Calculated properties

Crystal & Symmetry & Case & Functional & Remark & Result \\
\hline
Fe3CoNi & Fmm2 & -3.6% biaxial strain in the (100) plane, other dimensions held & PET-OMat-S (machine-learned potential) & - & strain-induced change in total energy 31.04 meV per atom; mean biaxial stress (tension positive) -10.24 GPa \\
tetragonal perovskite barium metatitanate & - & +1.6% equibiaxial strain in (110), other strain components zero & rigid-ion Morse (force field) & doubtful & strain-induced change in total energy 7.875 meV per atom; mean biaxial stress (tension positive) 5.889 GPa \\
ordered IrPdGe0.5Si0.5 & P3m1, No. 156 & +1% (10-10) biaxial strain & MACE-MPA-0 (machine-learned potential) & - & strain-induced change in total energy 1.484 meV per atom; mean biaxial stress (tension positive) 1.586 GPa \\
vanadium aluminium carbide MAX phase & P6_3/mmc, No. 194 & -1% (0001) biaxial strain & PET-OMAD-S (machine-learned potential) & - & strain-induced change in total energy 2.526 meV per atom; mean biaxial stress (tension positive) -3.534 GPa \\
Ba2SnTiO6 & P4/mmm, No. 123 & +3% (110) biaxial strain & rigid-ion Morse (force field) & - & strain-induced change in total energy 16.92 meV per atom; mean biaxial stress (tension positive) 6.407 GPa \\
ordered ZnSn0.5Ge0.5O3 & R3, No. 146 & +1% (0001) biaxial strain & DFT (PBE) & - & strain-induced change in total energy 2.367 meV per atom; mean biaxial stress (tension positive) 3.582 GPa \\
PtPdNi2Ge4 & Pm & -1% biaxial strain in the (001) plane & PET-OMat-S (machine-learned potential) & - & strain-induced change in total energy 1.640 meV per atom; mean biaxial stress (tension positive) -1.726 GPa \\
brownmillerite Sr2In2O5 & Ima2 & +1.6% uniaxial strain along [100] & MACE-MPA-0 (machine-learned potential) & - & strain-induced change in total energy 1.136 meV per atom; applied uniaxial stress (σ > 0 for tension) 1.416 GPa \\